DFT results

Zr$_3$SSe$_4$Te in P3m1 by r2SCAN+rVV10 (remark: doubtful: the average over energy may be far from the value at the Fermi level itself, and can even change the other way) => density of electronic states g(E) within roughly 0.4 eV on either side of the Fermi level 0.155 states/eV per atom
Hf$_6$ZrN$_7$ in C2/m, S-on-N substitution (S$_{\mathrm{N}}$) (site 3 of 4), 1 in 21 by OFR2 => density of electronic states g(E) within roughly 0.4 eV on either side of the Fermi level 0.316 states/eV per atom